Calculated properties

Compound; System; Functional; Remark; Result
O vacancy with 2 N in place of 2 O beside it near the interface of amorphous HfO2 on monolayer MoS2; 1.1 Å into the amorphous HfO2 from interface 1; r2SCAN+rVV10; "one site in one model; involves a charge at which two N have bonded as N2 or its anion; the defect moves or rebonds away from this site; includes a wider rearrangement of the stack; the same calculation in HSE06 missed its lab check"; "E(+6/+4) − Ev, 1L-MoS2 1.13 eV; E(+4/+3) − Ev, 1L-MoS2 1.43 eV; E(+3/0) − Ev, 1L-MoS2 1.49 eV"
H at an interstitial site near the interface between the MoS2 monolayer and its amorphous Al2O3 overlayer; 0.4 Å into the monolayer MoS2 from interface 2, bonded to 1 O at charge +1, bonded to 1 Al at charge -1; r2SCAN+rVV10; "one site in one model; not converged with the cell's size; its depth differs with its charge; the same calculation in HSE06 missed its lab check"; E(+1/-1) − Ev, 1L-MoS2 1.58 eV
Mo_Si near the a-SiO2/monolayer MoS2 interface; 3.1 Å into the amorphous SiO2 from interface 2, at a site bonded to 4 O; TASK; "one site in one model; includes a wider rearrangement of the stack; the same calculation in HSE06 missed its lab check"; E(+1/0) − Ev, 1L-MoS2 0.26 eV